HSE06@PBE gives InP (R-3m) (pressurized to 12 GPa) a computed band gap of 0.92 eV. Experiment gives InP (phase not stated) a band gap of 1.35 eV (p-type layer).
DFT (PBEsol) predicts that Sr3TiRuO7 (I4mm) (-1.5% equibiaxial strain in (110)) has a computed band gap of 0.00 eV.
B3LYP gives InGaAlAs3 (P3m1) a computed band gap of 1.31 eV.
DFT (PBE) gives a sheet of WMoO4 a computed band gap of 1.09 eV.